Q: What does DFT (PBEsol) give for a monoclinic O4 Ta1 Ti1(001) slab (space group P2_1/c, monoclinic) (10.1 Å film)?
A: The average DOS within approximately ±0.2 eV of the Fermi level is 0.326 states/eV per atom and the maximum spin magnetic moment on a single atom is 0.000 Bohr magnetons.